When scandium-site calcium in Sc3IrO6 (R-3) (1 in 12) is calculated with DFT-r2SCAN, the cell parameter a is 8.893 angstrom, the c is 10.41 angstrom, the mean dopant-site bond length (CN = 6) is 2.291 angstrom and the atomic volume change ΔΩ/Ω0 is 1.190 %. When the (10-10) surface of Mg2YPd4Al (R-3m) (6.5 Å film) is calculated with DFT-HSE06 (remark: doubtful), the average DOS within approximately ±0.2 eV of the Fermi level is 0.301 states/eV per atom. When the (11-20) surface of Nb2WTiC4 (R3m) (7.7 Å film) is calculated with DFT-r2SCAN, the average DOS within approximately ±0.2 eV of the Fermi level is 0.448 states/eV per atom. When ScPd6PbGe (P-6) is calculated with DFT-HSE06, the incompressibility is 133 GPa. We ran HSE12s on a neutral C interstitial in Fe3Pt4PdNi4 (Pm) (24-atom cell) (remark: doubtful: the cells may be in different spin or electronic states, so their differences needn't come from the stated change) and found that its average DOS within approximately ±0.4 eV of the Fermi level is 0.240 states/eV per atom, its spin polarization around the Fermi energy is -14.88 %, its total magnetic moment per cell is 32.27 μB and its highest spin magnetic moment among all atomic sites is 3.809 μB. We ran GW (G0W0 from r2SCAN) on HgZn5Te6 (P-4m2) and found that its calculated largest gap near EF is 1.820 eV and its calculated HOMO-LUMO energy gap ΔEHL is 1.820 eV. We ran SevenNet-l3i5 (machine-learned potential) on phosphorus-site antimony (8-fold site) in MgY2Rh4P3 (C222) (1 in 9) and found that its ΔE_sub is 0.24 eV. When Pd substituting for Pt in Y4PtIn3 (P4/mmm) (1 in 4) is calculated with DFT-r2SCAN, the ΔE_sub is 0.70 eV. When Cd4ZnS4Se (R3m) is calculated with DFT-r2SCAN, the formation energy is -0.83 eV atom⁻¹. When silicon-site aluminum in TaIrSi (Pnma) (1 in 8) is calculated with DFT-HSE06, the ΔE_sub is 0.87 eV. We ran DFT-r2SCAN on RhPt3 (Pm-3m) and found that its average DOS within approximately ±0.2 eV of the Fermi level is 1.706 states/eV per atom and its mean carrier speed at the Fermi energy is 3.584 10⁵ m/s. We ran DFT (LDA) on the (100) surface of Zr2Pt2Ga (C2/c) (17.7 Å film) and found that its average DOS within approximately ±0.2 eV of the Fermi level is 0.803 states/eV per atom. We ran HSE12s on PtCu2 (I41/amd) and found that its calculated E_gap is 0.00 eV. When neutral astatine on the zinc site in ZnAt2 (I-42d) (30-atom cell) is calculated with revPBE0, the calculated HOMO-LUMO energy gap ΔEHL is 2.008 eV, the total magnetic moment per cell is 3 μB and the highest spin magnetic moment among all atomic sites is 1.088 μB. When FePt2Zn(110) (P4/mmm) (3.9 Å film) is calculated with DFT-HSE06 (remark: doubtful: it includes the strain energy of another functional's geometry), the surface energy per unit area is 1.86 J/m2. We ran DFT-HSE06 on Ta3Nb2C5 (Immm) and found that its average DOS within approximately ±0.4 eV of the Fermi level is 0.288 states/eV per atom. When a neutral zirconium self-interstitial in Hf2ZrRh (P4/mmm) (32-atom cell, from the pure elements) is calculated with vdW-DF-cx (remark: doubtful: it includes the strain energy of another functional's geometry), the formation energy is 3.45 eV. When In3Te(11-20) (R-3m) (4.1 Å film) is calculated with DFT (LDA) (remark: doubtful: it includes the strain energy of another functional's geometry), the surface energy per unit area is 0.48 J/m2. When Mo2GeSi3 (P4mm) is calculated with DFT-r2SCAN, the formation energy is -0.36 eV atom⁻¹. When B substituting for C (next to 3 Hf and 3 Ta) in V2HfTa2C5 (R3m) (1 in 20) is calculated with DFT-r2SCAN, the average DOS within approximately ±0.4 eV of the Fermi level is 0.337 states/eV per atom. When ThCu2P2(11-20) (P-3m1) (7.9 Å film) is calculated with TASK, the valence band maximum below the vacuum level is 3.35 eV. We ran SevenNet-l3i5 (machine-learned potential) on KRuO3 (R-3m) and found that its GH is 19.40 GPa, its Hill Young's modulus EH is 52.91 GPa, its C11 is 131.8 GPa, its C12 is 94.30 GPa, its C13 is 31.04 GPa and its C33 is 69.77 GPa. We ran optB86b-vdW on a neutral Si vacancy in K2Mg2Si2O7 (P-31m) (39-atom cell, from the pure elements) (remark: doubtful: it includes the strain energy of another functional's geometry) and found that its formation energy is 14.37 eV. We ran HISS on tin-site indium in a sheet of SnAt2 (1 in 12) and found that its EA is 4.62 eV. We ran r2SCAN+D3(BJ)-ATM on the (100) surface of Rb2AgBiCl6 (I4/m) (7.3 Å film) and found that its valence band maximum below the vacuum level is 6.56 eV. We ran DFT-r2SCAN on Sc4RhInGa2(10-10) (R-3m) (6.8 Å film) and found that its average DOS within approximately ±0.2 eV of the Fermi level is 0.659 states/eV per atom. When silver-site indium (10-fold site) in Ba5Ag3 (Fmmm) (1 in 12) is calculated with MACE-MPA-0 (machine-learned potential), the ΔE_sub is -0.52 eV. When the (001) surface of RuPt2 (I4/mmm) (11.7 Å film) is calculated with DFT-HSE06, the average DOS within approximately ±0.2 eV of the Fermi level is 0.934 states/eV per atom. We ran HISS on Cu3Sn (P63/mmc) and found that its average DOS within approximately ±0.4 eV of the Fermi level is 0.222 states/eV per atom. We ran WC on silicon-site iron in SrTiSi2O7 (Cmcm) (1 in 8) (remark: doubtful) and found that its calculated largest gap near EF is 0.767 eV. We ran MS-PBEl on Ti3CoZn2 (P4/mmm) (remark: doubtful: the cells may be in different spin or electronic states, so their differences needn't come from the stated change) and found that its average DOS within approximately ±0.4 eV of the Fermi level is 0.909 states/eV per atom. We ran DFT-PBEsol on Ta8Co(110) (I4/mmm) (20.3 Å film) and found that its average DOS within approximately ±0.2 eV of the Fermi level is 0.938 states/eV per atom.